Computed values

a bilayer of GaSe-type Ga2SSe (Se-Ga-Ga-S from the bottom) on PtSe2 with its upper layer shifted 5/12 of the cell's long diagonal from AbC CbbC stacking, sites lettered from the bottom, anions in capitals, strained to a common lattice, AbC AccA is at 1/3
functional: r2SCAN+rVV10
remark: not checked against measurements
energy relative to AbC AccA stacking: 8.47 meV per unit cell
spacing of the atomic planes bounding the van der Waals gap: 3.277 Å
electrostatic potential offset between vacuum plateaus (top minus bottom): -43.7 mV

an antiparallel bilayer of GaSe-type AlSe on ZrS2 midway between AbC AccA and AbC BaaB stacking, sites lettered from the bottom, anions in capitals, strained to a common lattice
functional: r2SCAN+rVV10
remark: not checked against measurements
energy relative to AbC AccA stacking: 17.80 meV per unit cell
spacing of the atomic planes bounding the van der Waals gap: 3.294 Å
electrostatic potential offset between vacuum plateaus (top minus bottom): 75.5 mV

an antiparallel bilayer of GaSe-type InS on SnSe2 with its upper layer shifted 1/6 of the cell's long diagonal from AbC CbbC stacking, sites lettered from the bottom, anions in capitals, strained to a common lattice, AbC AccA is at 1/3
functional: r2SCAN+rVV10
remark: not checked against measurements
energy relative to AbC AccA stacking: 49.94 meV per unit cell
spacing of the atomic planes bounding the van der Waals gap: 3.502 Å
electrostatic potential offset between vacuum plateaus (top minus bottom): 8.4 mV

bilayer of GaSe-type GaInS2 (S-In-Ga-S from the bottom) on PtSe2 in AbC CbbC stacking, stacking sequence read from the bottom up, capital letters denote anions, lattice-matched by strain
functional: r2SCAN+rVV10
remark: not checked against measurements
energy relative to AbC AccA stacking: 78.00 meV per unit cell
spacing of the atomic planes bounding the van der Waals gap: 3.780 Å
electrostatic potential offset between vacuum plateaus (top minus bottom): 418.6 mV